Simulation summary

amorphous In-Ga oxide (In:Ga = 1:2), Ga atom (bonded to 4 O; 3.62 Å from the defect) at an O vacancy (charge +2; the missing O was bonded to 3 Ga; nearest metals Ga at 1.9 Å, Ga at 2.2 Å, Ga at 2.6 Å, In at 2.8 Å and Ga at 3.1 Å) by LAK on r²SCAN geometries (remark: such values missed their lab check; a learned potential made the glass; includes a lasting rearrangement of the glass) -> quadrupole coupling C_Q of ⁷¹Ga 12.6 MHz
amorphous Ga-Zn oxide (Ga:Zn = 2:1), Ga atom (bonded to 4 O at 1.80 to 1.88 Å), defect-free, quenched sample 8 by DFT-r2SCAN (remark: such values missed their lab check; a learned potential made the glass) -> quadrupole coupling C_Q of ⁷¹Ga -18.3 MHz, field-gradient asymmetry η 0.24
amorphous ternary oxide containing gallium and zinc in a mole ratio of 5 to 1, Ga atom (bonded to 4 O; 3.92 Å from the defect) at an O vacancy with one H 3.9 Å away (charge +1; as H on metal; the missing O was bonded to 3 Ga; the metals nearest to the vacant site are Ga at 1.8 Å, Ga at 2.1 Å, Ga at 2.4 Å, Ga at 2.9 Å and Ga at 3.2 Å) by DFT-r2SCAN (remark: such values missed their lab check; a learned potential made the glass) -> quadrupole coupling C_Q of ⁷¹Ga -19.8 MHz, field-gradient asymmetry η 0.30
amorphous ternary oxide containing indium and gallium in a mole ratio of 1 to 5, Ga atom (bonded to 4 O; 3.76 Å from the defect) at interstitial H (charge +1; as a hydroxyl; nearest metals Ga at 2.4 Å, Ga at 2.5 Å, Ga at 2.6 Å, In at 2.8 Å and Ga at 2.8 Å) by HSE06 on r²SCAN geometries (remark: such values missed their lab check; a learned potential made the glass) -> quadrupole coupling C_Q of ⁷¹Ga -21.2 MHz
am-Ga2O3, Ga atom (bonded to 4 O; 3.34 Å from the defect) at an O vacancy holding two H (charge 0; as two H on metals; the missing O was bonded to 3 Ga; nearest metals Ga at 1.6 Å, Ga at 2.0 Å, Ga at 2.1 Å, Ga at 3.0 Å and Ga at 3.6 Å) by HSE06 on r²SCAN geometries (remark: such values missed their lab check; a learned potential made the glass) -> quadrupole coupling C_Q of ⁷¹Ga -20.7 MHz
amorphous In-Ga-Zn oxide (In:Ga:Zn = 2:3:1), Ga atom (bonded to 4 O; 3.99 Å from the defect) at an O vacancy holding one H (charge +1; as H on metal; the missing O was bonded to 1 In, 2 Ga and 1 Zn; nearest metals Ga at 2.0 Å, Zn at 2.1 Å, In at 2.3 Å, Ga at 2.4 Å and Ga at 3.4 Å) by DFT-r2SCAN (remark: such values missed their lab check; a learned potential made the glass; includes a lasting rearrangement of the glass) -> quadrupole coupling C_Q of ⁷¹Ga 13.7 MHz, field-gradient asymmetry η 0.30
amorphous In-Ga-Zn oxide (In:Ga:Zn = 1:4:1), Ga atom (bonded to 6 O; to 5 O without the defect; 2.53 Å from the defect) at an O vacancy holding two H (charge +2; as one H on metal and a hydroxyl; the missing O was bonded to 1 In, 1 Ga and 2 Zn; nearest metals Zn at 1.9 Å, Zn at 2.0 Å, Ga at 2.2 Å, In at 2.4 Å and Ga at 3.5 Å) by DFT-r2SCAN (remark: such values missed their lab check; a learned potential made the glass; the structure isn't a minimum in HSE06) -> quadrupole coupling C_Q of ⁷¹Ga -39.8 MHz, field-gradient asymmetry η 0.19